| crystal | space group | system | theory | remark | result |
|---|---|---|---|---|---|
| adsorbed CHCHCHCHC on the Si-terminated (011) facet of PtSi (axes chosen so that b < a < c) | - | - | rev-vdW-DF2 | the surface itself rearranges | closest C(ads)–Si(surf) contact 1.81 Å; maximum C–C bond distance in the adsorbate 1.42 Å; longest C–H bond in the adsorbed species 1.10 Å |
| clean molybdenum (110) surface | - | reaction IiPr → C9H15N2* + H* (by C-H scission; IiPr = 1,3-diisopropylimidazol-2-ylidene), surface cell area 1.12 nm² | RPBE//r2SCAN+rVV10 | r2SCAN+rVV10 missed its lab check on barriers | reaction barrier from the adsorbed state 0.81 eV; energy of the transition state with respect to the separated reactants -0.29 eV |
| 4H-carborundum | - | migration of the Al_Si–V_Si pair, path: the lowest for long-range travel within one plane, charge -1 | PBEsol | the pair may not be bound; not checked against measurements | diffusion barrier 5.37 eV |
| fragmentation of surface-bound Mo(HF)N into surface-bound MoN and HF on the (001) face of beta-Mo2N terminated by molybdenum and nitrogen | - | - | rev-vdW-DF2 | this method missed its lab check | E_TS − E_IS, with the adsorbed reactant as initial state 0.29 eV |
| Nb–Te pair (neutral atoms, isolated) | - | lowest-energy electronic solution found, vs. two non-interacting atoms | scalar-relativistic PBE0 | not checked against measurements | interatomic potential at 1.4 Å 52.61 eV; interatomic potential at 1.5 Å 34.58 eV; interatomic potential at 1.6 Å 22.00 eV; interatomic potential at 1.8 Å 7.078 eV; interatomic potential at 2 Å 0.159 eV; interatomic potential at 2.2 Å -2.761 eV |
| bare Pt(111) substrate | - | ordered monolayer of the thiol C8H18S (R-SH → RS* + ½ H2, R = octyl), packing density 4.28 molecules/nm², 2 per supercell | rev-vdW-DF2 | this kind of calculation missed its lab check; such tilts were far too large | avg. tail tilt vs. surface normal 39.5 deg |
| zirconium(III) nitride | No. 225 | freestanding 0.65-nm-thick (110)-oriented thin film, 4-atomic-layer-thick film | PBEsol on rescaled r2SCAN geometries | not checked against measurements | energy per atom relative to the bulk crystal at 0 K 0.686 eV atom⁻¹; energy relative to bulk, normalised to the nominal surface area (T = 0 K) 3.00 J/m² |
| amorphous 1:1:4 indium-gallium-zinc oxide | - | O atom (bonded to 1 In, 1 Ga and 1 Zn; to 1 In, 1 Ga and 2 Zn without the defect; 1.62 Å from the defect) at interstitial H (charge +1; as a hydroxyl; nearest metals Zn at 2.3 Å, Ga at 2.4 Å, Ga at 2.7 Å, Zn at 2.8 Å and Zn at 3.2 Å) | r2SCAN | not checked against measurements; a learned potential made the glass; includes a lasting rearrangement of the glass; without the cell's charged background, about 0.2 eV higher per unit of positive charge; with the core hole its sign may differ | initial-state O 1s core-level shift (CLS) from the mean O binding energy in the defect-free film 0.02 eV; initial-state ΔBE(O 1s) vs. the same atom without the defect -0.29 eV |
| Ti-doped wurtzite Al0.67Sc0.33N with Ti on 12.5% of cation sites and charge-compensating vacancies on 4.17% of cation sites | - | cell and ions relaxed to zero stress, single Al24Sc16Ti6N48 SQS cell | r2SCAN+rVV10 | this method missed its lab check | electromechanical coupling coefficient k_t² 33.8 % |
| the gas-phase dissociative electron attachment e⁻ + GaCpMe2 → GaMe2⁻ + Cp | - | - | ωB97M-V//ωB97X-D3(BJ) | not checked against measurements | E_th (thermochemical, 0 K) 1.94 eV |
| Ca–Bi pair (neutral atoms, isolated) | - | collision treated classically, repulsive wall only, lowest state found, as a function of relative translational energy | scalar-relativistic ωB97M-V | not checked against measurements | diffusion cross section at 100 eV 5.22 Å²; diffusion cross section at 300 eV 3.12 Å²; diffusion cross section at 1000 eV 1.64 Å²; diffusion cross section at 3000 eV 0.849 Å² |
| gaseous RuS2⁻ | - | quartet, anion of: ruthenium disulfide | ωB97X-D3(BJ) | a ground state's spin is unsure | zero point energy (ZPE) 0.070 eV |
| Ir(111)-(2×2) with 0.25 ML of O in fcc sites | - | surface Ir atom (bonded to H and 9 Ir; 1.2 Å below the adsorbate-free surface's top heavy atom) beside intact adsorbed SiH(NMe2)3, areal coverage of 0.98 per square nanometer | r2SCAN ΔSCF on r2SCAN+rVV10 geometries | its lab check passed, but had no case like this; at best metastable, as a reacted form is lower | Fermi-referenced Ir 4f7/2 XPS binding energy calibrated to a single measured peak 60.40 eV; Ir 4f7/2 core-level shift with respect to the substrate line -0.41 eV; Ir 4f7/2 core-level shift excluding final-state screening, relative to the same line of the substrate -0.54 eV; final-state contribution to the Ir 4f7/2 core-level shift relative to the substrate peak 0.13 eV |
| near-interface V_O in a HfO2/SiO2/Si(001) heterostructure | - | 0.5 Å into the amorphous SiO2 from interface 2, the first interface of SiO2 with HfO2, at a site bonded to 2 Hf + 1 Si, Fermi level at the VBM of Si, against O2 molecules | r2SCAN | one site in one model; not checked against measurements | E_f (q = 0) 5.78 eV |
| sapphire (aluminum(III) oxide) | - | Au_i, total spin moment of 1 μB in the 0 charge state and 0 μB in the -1 charge state | DD-r2SCAN | one charge is never the lowest (negative U); such values missed their lab check | vertical PL energy, conduction band electron captured by the defect at q = 0 1.98 eV; vertical optical ionization energy, electron to the conduction band, initial charge state -1 5.44 eV; vertical luminescence energy for valence-band hole capture, initial defect charge -1 4.71 eV; vertical photoionisation energy for hole release from charge state 0 8.17 eV |
| amorphous InGaZnO4 with a low mass density of 4.75 g cm⁻³ | - | Zn atom (bonded to 5 O; to 4 O without the defect; 3.53 Å from the defect) at an O vacancy holding one H (charge +1; as H on metal; the missing O was bonded to 2 Ga and 1 Zn; nearest metals Zn at 2.0 Å, Ga at 2.5 Å, Ga at 3.3 Å, In at 3.6 Å and In at 3.7 Å) | HSE06 on r2SCAN geometries | such values missed their lab check; a learned potential made the glass; includes a lasting rearrangement of the glass | C_Q(⁶⁷Zn) 18.6 MHz |